Calculated properties

According to transition-state theory on ωB97M-V//r²SCAN+rVV10, the reaction PhSH → SPh* + H* (by S-H scission; PhSH = benzenethiol) on non-crystalline HfO2 with 6.7 surface OH groups per square nanometer (surface cell area 1.19 nm², p = 10 Pa) (remark: r2SCAN+rVV10 missed its lab check on sticking probabilities; one patch of a glass that a learned potential made; the product can fall back, so it assumes a further step that takes 1 s; with estimated vibrations) has a log10 of net reaction events per site per second at 150 °C, disregarding competing reactions of -2.6, a log10 of net reaction events per site per second at 250 °C, disregarding competing reactions of -4.7, a log10 of net reaction events per site per second at 350 °C, disregarding competing reactions of -6.2 and a log10 of net reaction events per site per second at 450 °C, disregarding competing reactions of -7.3.
At the HSE06 (partly with r²SCAN force constants) + T-matrix level, interstitial copper (Cu_i) in ZB indium arsenide (net charge +1 e) (remark: not checked against measurements; the defect's scattering is probably a little low; a weak resonance can come from the cell's size; rough, as an atom is too loosely held to be harmonic) shows a resonant frequency of phonon–defect scattering of 0.56 THz.
At the LAK on r²SCAN geometries level, a Zn atom (neighbours O at 1.95, 1.96, 1.97 and 2.01 Å; H at 1.77 Å; nearest metal Zn at 2.92 Å; 1.77 Å from the defect) at interstitial H (charge 0; as H on metal; nearest metals Zn at 1.8 Å, Zn at 2.0 Å, In at 2.4 Å, Zn at 2.6 Å and In at 3.0 Å) in a-In–Ga–Zn–O with cation ratio In:Ga:Zn = 1:1:4 (remark: a learned potential made the glass; the structure isn't a minimum in HSE06; this form is never the stable one in HSE06) shows a s-like net spin within the atom's PAW radius of -0.013 electrons, a p-orbital spin population in the atom's PAW sphere of -0.012 electrons and a net spin of d character in the atom's projector augmented-wave sphere of 0.094 electrons.
According to r2SCAN meta-GGA, a Ga atom (neighbours O at 1.85, 1.87, 1.92 and 1.97 Å; nearest metal Ga at 2.92 Å; 2.21 Å from the defect) at an O vacancy (charge +1; the missing O was bonded to 3 Ga; nearest metals Ga at 1.6 Å, Ga at 1.9 Å, Ga at 2.2 Å, Zn at 3.4 Å and Ga at 3.5 Å) in a-Ga-Zn-O (cation ratio Ga:Zn = 2:1) (remark: a learned potential made the glass; this form is never the stable one in HSE06) has a s-like net spin within the atom's PAW radius of 0.001 electrons, a p-orbital spin population in the atom's PAW sphere of 0.007 electrons and a net spin of d character in the atom's projector augmented-wave sphere of 0.005 electrons.
According to DFT (PBEsol), w-Zn0.67Mg0.33O with 8.33% Y and 4.17% compensating vacancies on the cation sublattice (cell and ions relaxed to zero stress, single Zn26Mg16Y4O48 SQS cell) (remark: the same calculation in r2SCAN+rVV10 missed its lab check) has an ε_∞ perpendicular to c of 4.00 and an extraordinary component of the high-frequency dielectric tensor, E ∥ c of 4.10.
According to r²SCAN-D4/SMD//B3LYP-D4, Si–O bond cleavage in the silicon cluster model SiH(SiH3)2-OH by H3PO4 in aqueous solution (reactants plus 3 explicit H2O, etchant conc. 1 M, direct non-adduct route) (remark: this method missed its lab check) has a Gibbs free energy of the reactant complex relative to the separated reactants at 25 °C of 23.4 kJ mol⁻¹, a G(TS) − G(separated reactants) at 25 °C for forming Si-O, breaking Si-O and transferring 3 H of 57.2 kJ mol⁻¹ and a ΔG(separated reactants → product complex) at 25 °C of 8.0 kJ mol⁻¹.
According to PBE0-D3(BJ)//ωB97X-D3(BJ), the gas-phase ion-pair formation e⁻ + YCl2(OMe) → YCl(OMe)⁺ + Cl⁻ + e⁻ (remark: not checked against measurements) has a minimum energy thermochemically required for the reaction at 0 K of 7.67 eV.
According to r²SCAN+rVV10, La-Mo co-doped m-HfO2 (P21/c), 12.5 cat% La and 6.25 cat% Mo (cell and ions relaxed to zero stress, single Hf26La4Mo2O64 SQS cell) (remark: not checked against measurements; the monoclinic phase is strongly distorted) has a relative energy with respect to the ferroelectric Pca2_1 phase of -19.9 meV per formula unit.
At the transition-state theory on r²SCAN+rVV10 level, the reaction [C5H9O2]* + Ru(tmm)(CO)3 → [C5H9O2]Ru(tmm)(CO)2* + CO (Ru(tmm)(CO)3 = tricarbonyl(trimethylenemethane)ruthenium) at a full inhibitor layer of pivalic acid (bound by tBuCOOH → C5H9O2* + ½ H2; 3.8 per nm²), less one molecule per cell, on clean ruthenium (0001) surface (surface cell area 1.57 nm², p = 10 Pa) (remark: not checked against measurements; from a constrained structure, not a true saddle; the products lie above the transition state; the separated products may be too high; with estimated vibrations) shows a log10 of net reaction events per site per second at 150 °C, disregarding competing reactions of -8.0, a log10 of net reaction events per site per second at 250 °C, disregarding competing reactions of -6.4 and a log10 of net reaction events per site per second at 350 °C, disregarding competing reactions of -5.3.
At the optB88-vdW//rev-vdW-DF2 level, SiCl3F* → SiCl2F* + Cl* on the Si-terminated tetragonal MoSi2(112) surface (remark: not checked against measurements) shows a reaction energy for separately adsorbed reactants and products of -1.34 eV.
According to CCSD(T)//ωB97X-D3(BJ), the gas-phase ion-pair formation e⁻ + Mg(allyl) → Mg⁺ + allyl⁻ + e⁻ (remark: not checked against measurements) has a minimum energy thermochemically required for the reaction at 0 K of 7.73 eV.
According to DFT (PBEsol), Ir_3/β-Mo2N(001) (bare surface) (lowest-energy flat-lying configuration) has a shortest intracluster Ir–Ir distance of 2.69 Å, a min. distance to a surface nitrogen atom of 1.90 Å, a Q_Bader of the cluster of -1.74 e, a m_s of the cluster (Hirshfeld, net) of 0.0 μB and an adhesion energy of the cluster to the support, without cluster relaxation energy (positive = attractive) of 14.81 eV.
At the r²SCAN+rVV10 with HSE06 band edges level, substitutional boron on the tellurium site (B_Te) in cubic zinc telluride (at the chemical-potential limit giving the lowest formation energy, Δμ(B) = 0 eV, Δμ(Te) = -1.07 eV (elemental references)) (remark: an unsure finite-size correction; not checked against measurements) shows a ΔE_f(q = -3) with the Fermi energy at the VBM of 7.63 eV.
At the r2SCAN meta-GGA level, a free-standing 3 nm thick (010) film of nickel monosilicide (space group Pnma) (18 ML thick) (remark: this method missed its lab check on elements' work functions) shows an electron work function of 4.84 eV.
At the ωB97M-V//ωB97X-D3(BJ) level, gaseous NiI (name: nickel monoiodide) shows an I 5p contribution to the hole orbital after ionisation without geometry relaxation of 67 %, a Ni 3d contribution to the hole orbital after ionisation without geometry relaxation of 32 % and an RMS radius of the orbital vacated by vertical ionization of 1.7 Å.
According to PBEsol ΔSCF on r²SCAN+rVV10 geometries, an F atom (bonded to Ta; F-Ta 1.84 Å; one of 3 alike) of gaseous tantalum pentafluoride (TaF5) (free molecule) (remark: its lab check passed, but lacked some of these elements) has an E_B(F 1s) (E_vac = 0, calibrated to one experimental line) of 693.43 eV and a chemical shift ΔE_b of the fluorine 1s binding energy relative to fluorine bonded to hydrogen in HF vapour of -0.88 eV.